Simulation summary

formula	system	method	shortest centre–ligand Mg–C bond distance [Å]	largest Mg–C separation between centre and ligand [Å]	Mg–F interatomic distance [Å]	EtCp-Mg-F angle [degrees]
gaseous Mg(EtCp)F⁻	doublet, anion of: (ethylcyclopentadienyl)fluoromagnesium	ωB97X-D3(BJ)	2.431	2.506	1.837	123